Calculated properties

BEEF-vdW predicts that Ag substituting for Ir in MoIrCo2 (space group P4/mmm) (1 in 8) has a density of states within about 0.4 eV of the Fermi level of 1.020 states/eV per atom, a spin polarisation near the Fermi level of 1.73 %, a net spin moment of the cell of 5.245 μB and a largest spin moment on one atom of 0.451 μB.
r2SCAN meta-GGA gives Hf substituting for Ta in TaVPd6 (space group P4/mmm) (1 in 4) a density of states within about 0.4 eV of the Fermi level of 0.363 states/eV per atom, a net spin moment of the cell of 8.093 μB and a largest spin moment on one atom of 2.151 μB.
EAM (force field) predicts that PtPd8 (space group I4/mmm) (remark: without LO-TO splitting) has a highest zone-center phonon of 190 cm-1.
SevenNet-0 (machine-learned potential) gives a (11-20) slab of thallium tantalum fluoride (TlTaF₆) (space group No. 166) (d_slab = 3.9 Å) a surface energy of 0.12 J/m2.
SG4 predicts that a (100) slab of Au₂Zn₂In intermetallic (space group No. 127) (d_slab = 11.7 Å) (remark: doubtful: it includes the strain energy of another functional's geometry) has a surface energy of 0.89 J/m2.
r2SCAN+D3(BJ)-ATM predicts that Y substituting for In in In2S3 (space group R-3c) (1 in 12) has a substitution energy of -3.85 eV.
PBE0 predicts that Zn3CdSi4As8 (space group C2) has a calculated band gap of 2.37 eV.
PET-MAD-S 1.6 (machine-learned potential) gives the (110) surface of TiRuRhZn (space group P4mm) (6.5 Å film) a surface energy of 2.26 J/m2.
GGA-PBEsol predicts that a (110) slab of molybdenum manganese arsenide (MoMnAs) (space group No. 216) (d_slab = 9.9 Å) (remark: doubtful) has a work function of 4.45 eV.
HSE06 hybrid DFT predicts that a (11-20) slab of potassium indium oxide (KInO₂) (space group No. 194) (d_slab = 6.6 Å) has a surface energy of 0.78 J/m2.
AM05 gives BaSrMgPd (space group R3m) a formation energy of -0.29 eV/atom.
r2SCAN meta-GGA gives Fe₂RhOsLa₄Si₈ (space group No. 8) a mean distance from Os to its 4 nearest neighbours of 2.343 Å and a mean distance from Rh to its 4 nearest neighbours of 2.354 Å.
PET-OMat-S (machine-learned potential) predicts that Sb substituting for Se (site 1 of 3) in PdGeSe3 (space group C2/m) (1 in 18) (remark: doubtful: it includes the strain energy of another functional's geometry) has a substitution energy of 1.19 eV.
r2SCAN meta-GGA predicts that a neutral P-on-Ni antisite (12-fold site) in FeNi3P2 (space group C2/c) (24-atom cell) has a density of states within about 0.4 eV of the Fermi level of 0.493 states/eV per atom.
r2SCAN meta-GGA gives Ni₂Ac₄Mg₂O₁₁N (space group No. 6) (two dopants in close proximity) a shortest distance between the two N atoms of 1.284 Å.
SOGGA predicts that a neutral native Pt interstitial in strontium lanthanum platinum phosphide (SrLaPt₂P₂) (space group No. 194) (48-atom simulation cell, with respect to the elemental phases) (remark: doubtful: it includes the strain energy of another functional's geometry) has a formation energy of 0.77 eV.
r2SCAN meta-GGA predicts that a neutral vacancy on the vanadium sublattice in titanium vanadium carbide (Ti₂VC₂) (space group No. 12) (30-atom simulation cell, with respect to the elemental phases) has a formation energy of 3.85 eV.
r2SCAN+D3(BJ) gives a (100) slab of Ti₈Ta intermetallic (space group No. 139) (d_slab = 8.7 Å) a density of states within about 0.2 eV of the Fermi level of 1.351 states/eV per atom.
Experiment gives undoped YVO4 (I41/amd) a band gap of 3.7 eV (phosphor host, Eu activated). r2SCAN meta-GGA gives Al replacing vanadium in yttrium vanadium oxide (YVO₄) (space group No. 141) (1 in every 6 substituted) a calculated widest gap near the Fermi level of 2.738 eV and a calculated gap between filled and empty levels of 0.000 eV.
r2SCAN+SOC gives a (10-10) slab of ThPtIn intermetallic (space group No. 189) (d_slab = 6.5 Å) a density of states within about 0.2 eV of the Fermi level of 1.101 states/eV per atom.
HSE06 hybrid DFT predicts that a (10-10) slab of Sc₂PdGa₃ intermetallic (space group No. 194) (d_slab = 4.6 Å) has a work function of 3.56 eV.
GGA-PBEsol predicts that barium aluminum gallium oxide (Ba₂Al₃GaO₈) (space group No. 143) has a formation energy of -2.87 eV/atom.
HSE06+D3(BJ) predicts that a two-dimensional crystal of V₂CAs₂ (space group No. 166) (layer number N = 1) has a calculated band gap of 0.00 eV.
MACE-MPA-0 (machine-learned potential) predicts that Pd₂La₈Se₂SO₃ (space group No. 12) has a formation energy of -1.92 eV/atom.
r2SCAN+rVV10 gives a (11-20) slab of AgYOSe (space group No. 166) (d_slab = 9.9 Å) an electron affinity of 3.89 eV.
rVV10 predicts that Sb replacing Se (site 8 of 9) in MoNb₄SSe₉ (space group No. 160) (3.7% Sb doping) has a density of states within about 0.4 eV of the Fermi level of 0.630 states/eV per atom, a spin polarisation near the Fermi level of -1.50 % and a largest spin moment on one atom of 0.272 μB.
r2SCAN meta-GGA gives Nb replacing W in hafnium tungsten oxide (HfW₄O₁₂) (space group No. 139) (1 in every 16 substituted) a substitution energy of -2.44 eV.
r2SCAN meta-GGA gives strontium platinum germanide (SrPt₂Ge) (space group No. 194) a volume of 21.9 Å³/atom.
r2SCAN+D3(BJ) predicts that Sn₄GeS₄Se₆ (space group No. 156) has a calculated widest gap near the Fermi level of 0.297 eV and a calculated gap between filled and empty levels of 0.297 eV.
MS0 gives a (110)-oriented film of YInBi₂ intermetallic (roughly 9 angstroms thick) a work function of 3.79 eV.
HSE06 hybrid DFT gives TiAu₂ intermetallic (space group No. 139) a calculated band gap of 0.00 eV.
N12-SX predicts that a two-dimensional crystal of W₂S₂SeTe (space group No. 8) (2L) (remark: doubtful) has an ionization potential of 6.10 eV.